{"formula": "BaCo2C2", "sg": "I4/mmm", "xc": "BLYP", "E_f [eV per atom]": -0.09}